First-principles data

r2SCAN run on AgCu3 in C2/m, No. 12, +2.4% biaxial strain in the (001) plane finished: atomic volume = 13 Å³ per atom